{"compound": "reaction C2* → 2 C* on Ni/Si-terminated NiSi(010) (axes b < a < c)", "method": "harmonic transition-state theory on r2SCAN+rVV10//rev-vdW-DF2", "remark": "the same calculation in rev-vdW-DF2 missed its lab check on barriers; the surface itself rearranges", "log10(k_1/s⁻¹), forward step, T = 200 °C": -2.8, "log10(k_1/s⁻¹), forward step, T = 300 °C": -0.1, "log10(k_1/s⁻¹), forward step, T = 400 °C": 1.9, "log10 of the site-normalized backward rate constant in s⁻¹ at unit coverages, 300 °C": -1.0}